r2SCAN+D3(BJ) gives BeS [P-3m1] an atomic volume of 15.6 Å3/atom.
DFT-r2SCAN gives NaTbO<sub>2</sub> [R-3m, #166] an atomic volume of 14.0 Å3/atom.
PET-OMAD-S (machine-learned potential) predicts that Al<sub>4</sub>N<sub>2</sub>AsSb [Pmm2, #25] (-2% biaxial strain in the (100) plane) (remark: doubtful: it relaxed to a cell whose proportions differ from the given one's by over 8%) has an atomic volume of 16.3 Å3/atom.
DFT-r2SCAN gives stannite-type Cu<sub>2</sub>CdSnTe<sub>4</sub> (+1% uniaxial strain along [110]) an atomic volume of 30.4 Å3/atom.
PET-MAD-S 1.6 (machine-learned potential) gives Ca<sub>3</sub>Ag<sub>2</sub>Ga [P4/mmm, #123] (-1% biaxial strain in the (100) plane) an atomic volume of 24.5 Å3/atom.
DFT-PBEsol predicts that La<sub>2</sub>CdSi<sub>2</sub> [C2/m, #12] has an atomic volume of 24.0 Å3/atom.
HISS predicts that CdPb4Se3Te2 [Cm] has an atomic volume of 29.8 Å3/atom.
PET-MAD-S 1.6 (machine-learned potential) gives Zr2Ti2Si3GeTe4 [Cc] (remark: doubtful: it relaxed to a cell whose proportions differ from the given one's by over 8%) an atomic volume of 22.0 Å3/atom.
DFT-PBEsol predicts that Sc<sub>3</sub>PdNi<sub>2</sub> [P4/mmm, #123] has an atomic volume of 16.0 Å3/atom.
DFT-r2SCAN gives HgZn4SeTe4 [Cm] (at 1.5 GPa) an atomic volume of 27.7 Å3/atom.
MACE-MPA-0 (machine-learned potential) predicts that NiSiP<sub>2</sub> [P-4m2, #115] (+0.5% biaxial strain in the (001) plane) has an atomic volume of 16.9 Å3/atom.
PET-MAD-S 1.6 (machine-learned potential) gives IrPd<sub>2</sub> [I4/mmm, #139] an atomic volume of 14.6 Å3/atom.